Calculations on rhombohedral rubidium gold fluoride (RbAuF$_6$) [R$\bar{3}$] with r²SCAN yield a static dielectric constant of 4.5. Calculations on hexagonal potassium lutetium oxide (KLuO$_2$) [P6$_3$/mmc] with r²SCAN yield a static dielectric constant of 13.0. With GGA-PBEsol, we obtain for orthorhombic potassium sodium cadmium hydride (KNa$_2$CdH$_5$) [Immm] (same cell size and shape as KNa$_2$MgH$_5$) a static dielectric constant of 15.2. With GGA-PBEsol, we obtain for orthorhombic YBi$_3$O$_4$Se$_2$ [Amm2] (under biaxial strain of +1% in the (001) plane, other dimensions fixed) a static dielectric constant of 101.9. With GGA-PBEsol, we obtain for trigonal SnC (tin monocarbide) [P3m1] (remark: doubtful) a static dielectric constant of 13.9. With r²SCAN, we obtain for monoclinic KHS (potassium bisulfide) [P2$_1$/m] (under biaxial strain of -2.4% in the (001) plane) a static dielectric constant of 5.5. With r²SCAN, we obtain for tetragonal beryllium magnesium zinc telluride (BeMgZn$_2$Te$_4$) [P$\bar{4}$2m] a static dielectric constant of 9.4. With r²SCAN+D3(BJ), we obtain for MgCu2SiS4 [I-42m] (+2.25% biaxial strain in the (001) plane, other dimensions held) a static dielectric constant of 8.4. With GGA-PBEsol, we obtain for trigonal rubidium iridium telluride (RbIrTe$_2$) [P$\bar{3}$m1] (remark: doubtful) a static dielectric constant of 14.0. Calculations on rhombohedral Na$_2$ScO$_6$I [R$\bar{3}$] with SOGGA yield a static dielectric constant of 21.4. With r²SCAN, we obtain for rhombohedral ordered In$_{0.75}$Al$_{0.25}$P [R3m] a static dielectric constant of 11.7. Calculations on AcInS2 [P21/m] with GGA-PBEsol yield a static dielectric constant of 27.2. With GGA-PBEsol, we obtain for tetragonal SrMgSF$_2$ [P4mm] a static dielectric constant of 8.1. With r²SCAN, we obtain for CdBe4S2Se3 [Imm2] (+3% uniaxial strain along [010], other dimensions held) a static dielectric constant of 8.9. With GGA-PBEsol, we obtain for rhombohedral SrMg$_2$TeO$_6$ [R$\bar{3}$] a static dielectric constant of 11.9. Calculations on monoclinic ordered Cs$_{0.2}$K$_{0.4}$Rb$_{0.4}$F [C2/m] (under uniaxial strain of -3% in the [001] direction) with GGA-PBEsol yield a static dielectric constant of 7.6.